- chalcopyrite-type zinc tin phosphide: PET-OMAD-S (machine-learned potential) formation energy from the elements -0.18 eV per atom; vs experimental value: formation enthalpy -86.6 kJ/mol
- SnGeSe2 (P21/m): rev-vdW-DF2 formation energy from the elements -0.35 eV per atom
- Cd1 Ga3 Pt2 (Pn-3m, No. 224): PET-OMAD-S (machine-learned potential) formation energy from the elements -0.42 eV per atom
- PbSi3C3Sn (Pm): PET-OMAD-S (machine-learned potential) formation energy from the elements 0.43 eV per atom
- germanium phosphide (C2/m, No. 12): MACE-MPA-0+D3(BJ) (machine-learned potential) formation energy from the elements 0.00 eV per atom; vs experimental value: formation enthalpy -21 kJ/mol (298.15 K)
- Ge1 Se1 Sn1 Te1 (R3m, No. 160): DFT-LDA formation energy from the elements -0.22 eV per atom
- Al1 Ga1 N3 Sc1 (P3m1, No. 156): DFT (PBE) formation energy from the elements -0.97 eV per atom
- B1 zinc oxide: DFT (PBE) formation energy from the elements -1.29 eV per atom; vs experimental value: ZnO (zincite, P63mc): formation enthalpy -348.3 kJ/mol (298 K)
- Cl6 Cs2 Sc1 Tl1 (Fm-3m, No. 225): PET-OMat-S+D3(BJ) (machine-learned potential) formation energy from the elements -2.17 eV per atom
- Al2 Cl1 P1 (Pmn2<sub>1</sub>, No. 31): RPBE+D3 formation energy from the elements -0.62 eV per atom
- GaAl3N4 (P3m1): PBE+D4 (remark: doubtful: it includes the strain energy of another functional's geometry) formation energy from the elements -1.34 eV per atom
- Mo3 S1 Se3 Te2 (Cm, No. 8), nanosheet, 1-layer-thick film: PBE+D3(BJ) formation energy from the elements -0.47 eV per atom